r²SCAN ΔSCF on r²SCAN+rVV10 geometries predicts that a W atom (in F4W; bonded to 4 F, and to 3 O of the surface) of the adsorbed product of the step O-H* + O-WF5* → (O)2WF4* + HF (earlier: WF6 binds at O-H and loses F as HF) on hydroxylated alpha-phase Al2O3 (0001) with 15.3 × 10¹⁴ bridging OH groups per cm² (surface concentration Γ = 0.73 nm⁻²) (remark: its lab check passed, but had no case like this; its calibration, in a metal, may not carry over; the product may have lower forms; less sure, as electrons probably drifted into a level that the hole pulls down; functionals disagree widely; less sure for a transition metal in a compound) has a core-level W 4f7/2 binding energy (from the vacuum level of the adsorbate-free surface, calibrated to one measured line) of 40.69 eV.

r²SCAN ΔSCF on r²SCAN+rVV10 geometries gives a surface W atom (bonded to 10 W, and to Ta of the adsorbate; 0.1 Å below the adsorbate-free surface's top heavy atom) beside intact adsorbed TaCl5 on clean W(110) surface (surface concentration Γ = 0.88 nm⁻²) (remark: its lab check passed, but had no case like this; partly dissociated, with a bond stretched by over 18%; at best metastable, as a reacted form is lower) a core-level W 4f7/2 binding energy (from the Fermi level, calibrated to one measured line) of 30.76 eV, a core-level W 4f7/2 binding-energy shift (relative to the substrate's own line) of -0.63 eV, an initial-state part of the W 4f7/2 shift (relative to the substrate's own line) of -0.58 eV and a final-state (screening) part of the W 4f7/2 shift (relative to the substrate's own line) of -0.05 eV.

r²SCAN ΔSCF on r²SCAN+rVV10 geometries gives a W atom (in Cl5W; bonded to 5 Cl, and to O of the surface) of reacted WCl6 (split into Cl5W (on Hf and O) and Cl (on Hf)) on pristine (-111) facet of m-HfO2 (surface concentration Γ = 0.76 nm⁻²) (remark: its lab check passed, but had no case like this; its calibration, in a metal, may not carry over; other products may be lower; less sure, as electrons probably drifted into a level that the hole pulls down; less sure for a transition metal in a compound) a core-level W 4f7/2 binding energy (from the vacuum level of the adsorbate-free surface, calibrated to one measured line) of 41.07 eV.